DFT results

## amorphous InGaZnO4, Ga atom (with a share of the trapped electrons; neighbours O at 1.86, 1.95 and 1.96 Å; nearest metal Zn at 2.80 Å; 3.11 Å from the defect) at an O vacancy holding one H (charge -1; as H on metal; the missing O was bonded to 2 Ga and 1 Zn; nearest metals Ga at 1.9 Å, Zn at 2.5 Å, Ga at 2.9 Å, Ga at 3.1 Å and In at 3.6 Å)
LAK on r2SCAN geometries results
remark: such values missed their lab check; a learned potential made the glass; metals trap two of the electrons, and in HSE06 such forms are almost never as stable as charge +1; includes a lasting rearrangement of the glass; the sign means little, as η is near 1
⁷¹Ga quadrupolar coupling constant C_Q: -15.6 MHz
EFG asymmetry parameter η: 0.89